Computed values

[r2SCAN+D3(BJ)] FeSCl7 (P1) (remark: doubtful): hole mass (harmonic mean over directions) = 2.513 m_e
[r2SCAN meta-GGA] ordered CdHf0.5Ti0.5O3 (R3) (remark: doubtful): hole mass (harmonic mean over directions) = 1.423 m_e
[r2SCAN+rVV10] ordered Ba0.25Sr0.5Ca0.25Hf0.5Ti0.5O3 (R3m): hole mass (harmonic mean over directions) = 1.345 m_e
[AK13] Rb2PbSe2 (Ibam): hole mass (harmonic mean over directions) = 4.627 m_e
[r2SCAN meta-GGA] K2CaI4 (I4/mmm): hole mass (harmonic mean over directions) = 1.413 m_e
[r2SCAN meta-GGA] C2H7N3O2 (P-1), +1.2% (010) biaxial strain: hole mass (harmonic mean over directions) = 4.182 m_e
[r2SCAN+D3(BJ)] sulfur (R-3), pressurized to 1.5 GPa: hole mass (harmonic mean over directions) = 2.042 m_e
[r2SCAN meta-GGA] tantala (C2/m), uniaxial [001] strain of +1.6% (remark: doubtful: it relaxed to a cell whose proportions differ from the given one's by over 8%): hole mass (harmonic mean over directions) = 1.277 m_e, energy relative to the unstrained cell = -0.070 meV/atom, uniaxial stress, positive in tension = 0.113 GPa
[DFT-LDA] C16H22O8 (P-1), pressurized to 1 GPa: hole mass (harmonic mean over directions) = 2.164 m_e
[r2SCAN meta-GGA] yttrium pyrosilicate (Fd-3m), uniaxial [110] strain of +0.5% (remark: doubtful): hole mass (harmonic mean over directions) = 1.495 m_e
[HISS] Sn2ZrSSe5 (P3m1) (remark: doubtful): hole mass (harmonic mean over directions) = 0.539 m_e
[revTPSS] Pb3Ti2SnO9 (Cm), under uniaxial strain of -4.5% in the [001] direction, other dimensions fixed: hole mass (harmonic mean over directions) = 0.535 m_e
[r2SCAN meta-GGA] ordered SrAl1.5Ga0.5Se4 (Pm): hole mass (harmonic mean over directions) = 0.716 m_e
[r2SCAN+D3(BJ)] C3H5NTe2 (P-1), pressurized to 4 GPa: hole mass (harmonic mean over directions) = 0.741 m_e
[DFT-LDA] BaNiO2 (Cmcm), +2.4% (100) biaxial strain (remark: doubtful): hole mass (harmonic mean over directions) = 1.535 m_e
[r2SCAN+D3(BJ)] carbon diselenide (Pnma): hole mass (harmonic mean over directions) = 1.147 m_e
[rev-vdW-DF2] strontium indate (C2/m), using the SrBi2O4 cell parameters: hole mass (harmonic mean over directions) = 2.162 m_e
[DFT-LDA] PbAg2GeO4 (I222): hole mass (harmonic mean over directions) = 0.870 m_e
[r2SCAN+D3(BJ)] AsFCl2 (Cm), pressurized to 1 GPa (remark: doubtful: it relaxed to a cell whose proportions differ from the given one's by over 8%): hole mass (harmonic mean over directions) = 1.368 m_e
[LDA (VWN)] Th4N2Sb2SO (C222) (remark: doubtful: the gap is so narrow that the bands may be inverted): hole mass (harmonic mean over directions) = 0.237 m_e
[DFT (PBEsol)] Cd3Be5S4Se4 (P3m1), pressurized to 4 GPa: hole mass (harmonic mean over directions) = 0.352 m_e
[r2SCAN+rVV10] InBiSSe2 (P3m1): hole mass (harmonic mean over directions) = 0.542 m_e
[WC] wurtzite aluminum nitride, +1.12% shear deformation between [11-20] and [1-100]: hole mass (harmonic mean over directions) = 0.695 m_e
[PBEsol+D3(BJ)] C6H10N4O (P-1), pressurized to 1 GPa (remark: doubtful): hole mass (harmonic mean over directions) = 4.251 m_e